DFT results

Crystal & System & Method & Length of the newly formed In-Si bond in the product [Å] & Length of the newly formed C-Si bond in the product [Å] \\
\hline
adatom-reconstructed clean Si(111)-2×2 & reaction In(CH3)3(g) → In(CH3)2* + CH3* (dissociative adsorption; In(CH3)2 goes to the Si rest atom and CH3 to the Si adatom) at an adatom and the nearest rest atom (bare Si and bare Si), 1.54 nm² cell & r2SCAN+rVV10 & 2.59 & 1.88 \\